Calculated properties

crystal, case, method, remark, lg K for complex formation at 25 °C
ligand exchange reaction [Co(C₂H₃N₃)(H₂O)₅]²⁺ + C₂H₃N₃ → [Co(C₂H₃N₃)₂(H₂O)₄]²⁺ + H₂O in water, "ligand, in any protonation state: 1,2,4-triazole", PBE0-D3(BJ)/SMD//B3LYP-D4 with 12 explicit outer waters, the same calculation in ωB97M-V/SMD missed its lab check; the method's mean absolute error on like measurements is 2.2 log units, 3.7